crystal & space group & method & net magnetization [μB per atom] \\
\hline
Cr(SO4)F & #2 & r2SCAN+U & 0.00 \\
cerium cobalt iron oxide (CeCoFe2O6) & #34 & r2SCAN+U & 0.30 \\
intermetallic CrAu8 & #139 & DFT-r2SCAN & 0.51 \\
barium aluminum germanide (Ba10Al3Ge7) & #193 & DFT-r2SCAN & 0.04 \\
Na2Cu2B12O21 & #15 & r2SCAN+U & 0.00 \\
MnTiMoO6 & P42nm & r2SCAN+U & 0.56 \\
FePd3Al4 & P4/mmm & DFT-r2SCAN & 0.00 \\
ScV3Ru4 & P4/mmm & DFT-r2SCAN & 0.19 \\
cesium sodium iron fluoride (Cs2NaFeF6) & #225 & r2SCAN+U & 0.00 \\
intermetallic Hf2Mn & #63 & DFT-r2SCAN & 1.09 \\
intermetallic La12Co7Al & #148 & DFT-r2SCAN & 0.00 \\
lithium scandium iridium oxide (Li2ScIrO6) & #14 & DFT-r2SCAN & 0.00 \\